First-principles data

According to PBEsol, KNaPH (space group P3m1) (uniaxially strained by +3% along [11-20]) has a volume of 22.6 Å³ per atom.
At the HSE06 level, CsTlMnCl4Br2 (space group I-4m2) shows a volume of 30.9 Å³ per atom.
According to r2SCAN, Sr2ZrTaO6 (strontium zirconium tantalum oxide) (space group Fm-3m) has a volume of 13.7 Å³ per atom.
According to PBEsol, GaAl3P2As2 (space group Cmm2) has a volume of 21.6 Å³ per atom.